A nearest-neighbor Ca_{Hf}–C_{O} pair in baddeleyite-type hafnium(IV) oxide (charge 0, spin 1, on the O site with 3 Hf at a mean 2.08 Å, about C1 symmetry, nucleus: O with 3 Hf at 2.13 to 2.19 Å and 1 Ca at 2.36 Å, 2.79 Å from the atom with the most spin) was studied in HSE06, where its ¹⁷O principal hyperfine coupling constant (smallest in magnitude) equals -4.52 MHz, its ¹⁷O principal hyperfine coupling constant (middle by magnitude) equals -5.08 MHz, its principal component of A(¹⁷O) with the largest absolute value equals -10.9 MHz and its core-polarization contribution to the ¹⁷O isotropic hyperfine coupling constant equals 1.59 MHz.
an O vacancy near the interface of HfO2 on Ge(001) (0.2 Å into the amorphous HfO2 from interface 2, the lower (001) face of Ge against HfO2, at a site bonded to 2 Ge + 1 Hf) was studied in HSE06 (remark: one site in one model), where its total spin moment in charge state +2 equals 2 μ_B, its shortest interatomic distance across the vacant site, Ge-Hf, for charge state q = +2 equals 3.60 angstrom and its largest Hirshfeld-projected spin on any one atom, an Ge atom, charge state +2 equals 0.49 μ_B.